Compound & Case & Theory & Remark & Energy change on moving the solute from a substitutional site in bulk Ru to the segregation site [eV] \\
\hline
Re impurity at the (10-11) symmetric tilt boundary with [1-210] tilt axis in hexagonal close-packed Ru & substitutional at the most open Ru site, one solute per 0.66 nm² & DFT-r2SCAN & this method missed its lab check & -0.07 \\